Ge (Fd-3m) with V on 3.12% of the Ge sites (1.4×10²¹ cm⁻³), periodic array of neutral dopants, at the undoped r2SCAN lattice, no spin-orbit coupling, conduction band edge taken at L by DFT-r2SCAN (remark: the same calculation in HSE06 missed its lab check) → rise of the absorption edge (undoped host with as many holes in rigid bands) 0.923 eV, optical effective mass (undoped host with as many holes in rigid bands) 0.316 m_e, unscreened plasma energy (undoped host with as many holes in rigid bands) 2.44 eV
GaSb (space group F-43m) doped with Si to 1.1×10²¹ cm⁻³ (6.25% substitution of Ga), periodic array of neutral dopants, at the undoped r2SCAN+rVV10 lattice, no spin-orbit coupling by DFT-r2SCAN (remark: the same calculation in HSE06 missed its lab check) → rise of the absorption edge (undoped host with as many electrons in rigid bands) 0.712 eV, optical effective mass (undoped host with as many electrons in rigid bands) 0.204 m_e, unscreened plasma energy (undoped host with as many electrons in rigid bands) 2.72 eV